- gas-phase dissociative electron attachment e⁻ + HfCp2(NH2) → HfCp2 + NH2⁻: B2GP-PLYP-D3(BJ)//ωB97X-D3(BJ) (remark: not checked against measurements; a ground state's spin is unsure) Eth (thermochemical, 0 K) 3.97 eV
- the gas-phase dissociative electron attachment e⁻ + GeH2(tBu) → GeH(tBu) + H⁻: B2GP-PLYP-D3(BJ)//ωB97X-D3(BJ) (remark: not checked against measurements) Eth (thermochemical, 0 K) 1.87 eV
- gas-phase dissociative electron attachment e⁻ + HfCp(NH2)2 → Hf(NH2)2 + Cp⁻: ωB97M-V//ωB97X-D3(BJ) (remark: not checked against measurements; the spin-orbit correction may lower a closed shell slightly too much) Eth (thermochemical, 0 K) 2.45 eV
- gas-phase ion-pair formation e⁻ + Sb(vinyl)Cl2 → SbCl2⁻ + C2H3⁺ + e⁻: B2GP-PLYP-D3(BJ)//ωB97X-D3(BJ) (remark: not checked against measurements; a ground state's spin is unsure) Eth (thermochemical, 0 K) 9.59 eV
- gas-phase electron-impact dissociative ionization e + Si3Cl8 → Si(SiCl3)Cl2⁺ + SiCl3 + 2e, parent molecule: octachlorotrisilane: B2GP-PLYP-D3(BJ)//ωB97X-D3(BJ) (remark: not checked against measurements) Eth (thermochemical, 0 K) 10.74 eV
- gas-phase dissociative ionization e⁻ + ZnEt2(PMe3) → ZnEt(PMe3) + C2H5⁺ + 2 e⁻: r2SCAN-D4//ωB97X-D3(BJ) (remark: not checked against measurements) Eth (thermochemical, 0 K) 10.84 eV
- dissociative attachment of a free electron to AlOBr (gas phase, products AlBr⁻ and O): ωB97M-V//ωB97X-D3(BJ) (remark: not checked against measurements) Eth (thermochemical, 0 K) 4.06 eV
- gas-phase ion-pair formation e⁻ + AsH2(OtBu) → AsH(OtBu)⁺ + H⁻ + e⁻: PBE0-D3(BJ)//ωB97X-D3(BJ) (remark: not checked against measurements) Eth (thermochemical, 0 K) 9.78 eV
- gas-phase dissociative electron attachment e⁻ + AuMe(NH3) → Au(NH3)⁻ (as loosely held pieces) + CH3: PBE0-D3(BJ)//ωB97X-D3(BJ) (remark: not checked against measurements) Eth (thermochemical, 0 K) 1.46 eV
- the gas-phase dissociative electron attachment e⁻ + LaCl2(NCO) → LaCl2 + NCO⁻: CCSD(T)//ωB97X-D3(BJ) (remark: not checked against measurements) Eth (thermochemical, 0 K) 1.69 eV
- gas-phase dissociative electron attachment e⁻ + GeH3(SiMe3) → GeH2(SiMe3)⁻ + H: PBE0-D3(BJ)//ωB97X-D3(BJ) (remark: not checked against measurements) Eth (thermochemical, 0 K) 1.69 eV
- gas-phase dissociative electron attachment e⁻ + Ge(vinyl)2 → Ge(vinyl) + C2H3⁻: ωB97M-V//ωB97X-D3(BJ) (remark: not checked against measurements) Eth (thermochemical, 0 K) 2.52 eV
- gas-phase dissociative electron attachment e⁻ + PCl2(OiPr) → PCl(OiPr)⁻ + Cl: B2GP-PLYP-D3(BJ)//ωB97X-D3(BJ) (remark: not checked against measurements) Eth (thermochemical, 0 K) 2.50 eV
- the gas-phase ion-pair formation e⁻ + nBuSH → nBu⁺ (rearranged) + SH⁻ + e⁻, parent molecule: 1-butanethiol: ωB97M-V//ωB97X-D3(BJ) (remark: not checked against measurements) Eth (thermochemical, 0 K) 7.84 eV
- gas-phase DEA channel InBr3(py) + e⁻ → InBr3⁻ + py, py: pyridine: r2SCAN-D4//ωB97X-D3(BJ) (remark: not checked against measurements) Eth (thermochemical, 0 K) -1.21 eV
- dissociative attachment of a free electron to POI (gas phase, products PO⁻ and I): B2GP-PLYP-D3(BJ)//ωB97X-D3(BJ) (remark: not checked against measurements) Eth (thermochemical, 0 K) 1.23 eV
- the gas-phase dissociative electron attachment e⁻ + Al(GeH3)Cl2 → AlCl2 + GeH3⁻: CCSD(T)//ωB97X-D3(BJ) (remark: not checked against measurements) Eth (thermochemical, 0 K) 1.38 eV
- F-atom loss on electron ionization of gaseous BF(OH2) (products: B(OH2)⁺ + F + 2 e⁻): r2SCAN-D4//ωB97X-D3(BJ) (remark: not checked against measurements; the neutral has a lower form) Eth (thermochemical, 0 K) 13.92 eV
- process e⁻ + Ge(OH) → Ge⁻ + OH (DEA, gas phase): ωB97M-V//ωB97X-D3(BJ) (remark: not checked against measurements) Eth (thermochemical, 0 K) 3.05 eV
- gas-phase dissociative ionization e⁻ + SiI(OMe) → SiI⁺ + OCH3 + 2 e⁻: r2SCAN-D4//ωB97X-D3(BJ) (remark: not checked against measurements) Eth (thermochemical, 0 K) 11.76 eV
- gas-phase negative-ion formation process BF + e⁻ → F + B⁻: CCSD(T)//ωB97X-D3(BJ) (remark: not checked against measurements) Eth (thermochemical, 0 K) 7.50 eV
- the gas-phase dissociative ionization e⁻ + CrS → Cr + S⁺ + 2 e⁻: B2GP-PLYP-D3(BJ)//ωB97X-D3(BJ) (remark: not checked against measurements) Eth (thermochemical, 0 K) 13.22 eV
- O-atom loss on electron ionization of gaseous TaOCl2 (products: TaCl2⁺ + O + 2 e⁻): r2SCAN-D4//ωB97X-D3(BJ) (remark: not checked against measurements) Eth (thermochemical, 0 K) 15.93 eV
- gas-phase ion-pair formation e⁻ + ScCl2(OiPr) → ScCl(OiPr)⁺ + Cl⁻ + e⁻: ωB97M-V//ωB97X-D3(BJ) (remark: not checked against measurements) Eth (thermochemical, 0 K) 7.89 eV
- the gas-phase dissociative electron attachment e⁻ + MoOS → MoO⁻ + S: B2GP-PLYP-D3(BJ)//ωB97X-D3(BJ) (remark: not checked against measurements; a ground state's spin is unsure) Eth (thermochemical, 0 K) 3.95 eV
- the gas-phase dissociative electron attachment e⁻ + SnF2Br2 → SnFBr2 + F⁻: B2GP-PLYP-D3(BJ)//ωB97X-D3(BJ) (remark: not checked against measurements) Eth (thermochemical, 0 K) 1.14 eV
- process MnI2(g) + e⁻ → MnI(g) + I⁺(g) + 2e⁻: CCSD(T)//ωB97X-D3(BJ) (remark: not checked against measurements; includes a large, rough spin-orbit shift) Eth (thermochemical, 0 K) 13.45 eV
- the gas-phase dissociative ionization e⁻ + SiF(NH2)2 → Si(NH2)2 + F⁺ + 2 e⁻: r2SCAN-D4//ωB97X-D3(BJ) (remark: not checked against measurements) Eth (thermochemical, 0 K) 22.31 eV
- the gas-phase dissociative electron attachment e⁻ + InCl2(NC4H8) → InCl2⁻ + NC4H8, ligand: pyrrolidino: PBE0-D3(BJ)//ωB97X-D3(BJ) (remark: not checked against measurements) Eth (thermochemical, 0 K) -1.07 eV
- gas-phase dissociative ionization e⁻ + SiMe3I → SiMe3 + I⁺ + 2 e⁻: PBE0-D3(BJ)//ωB97X-D3(BJ) (remark: not checked against measurements) Eth (thermochemical, 0 K) 13.85 eV
- dissociative attachment of a free electron to BiOF (gas phase, products BiF⁻ and O): B2GP-PLYP-D3(BJ)//ωB97X-D3(BJ) (remark: not checked against measurements) Eth (thermochemical, 0 K) 2.36 eV
- the gas-phase dissociative ionization e⁻ + AlBr3(NCMe) → AlBr3 + MeCN⁺ + 2 e⁻, NCMe: acetonitrile: B2GP-PLYP-D3(BJ)//ωB97X-D3(BJ) (remark: not checked against measurements) Eth (thermochemical, 0 K) 13.29 eV